r2SCAN with spin–orbit coupling predicts that LiSeH (space group Ama2) has a r2SCAN gap with the coupling of 3.15 eV.
r2SCAN with spin–orbit coupling predicts that Ba2CoPaO6 (space group Fm-3m) has a r2SCAN gap with the coupling of 2.03 eV.